DFT results

Calculations on the reaction Ru(EtCp)2 → Ru(EtCp)* + EtCp* (Ru(EtCp)2 = bis(ethylcyclopentadienyl)ruthenium) at a full inhibitor layer of butylsilane (bound by SiH3(nBu) → SiC4H11* + ½ H2; 6.1 per nm²) on bare Cu(111) (1.48 nm² cell, gas at 10 Pa) with transition-state theory on optB88-vdW//r2SCAN+rVV10 (remark: not checked against measurements; a surface atom is drawn up, over an unknown barrier; from a constrained structure, not a true saddle; its electronic state is in doubt; with estimated vibrations) yield a log10(k/s⁻¹) from the adsorbed state at 250 °C of -33.3.

Calculations on the reaction O-H* + CoCp(CO)2 → O-Co(CO)2* + CpH (CoCp(CO)2 = dicarbonyl(cyclopentadienyl)cobalt) at a full inhibitor layer of acetic acid (bound by AcOH + OH* → C2H3O2* + H2O; 3.4 per nm²) on a-SiO<sub>2</sub> (4.1 OH/nm²) (1.45 nm² supercell, gas pressure 10 Pa) with transition-state theory on HSE06-D3(BJ)//r2SCAN+rVV10 (remark: not checked against measurements; from a constrained structure, not a true saddle; one patch of a glass that a learned potential made; the slab has a lower form; with estimated vibrations) yield a log10(k/s⁻¹) from the adsorbed state at 250 °C of -16.7.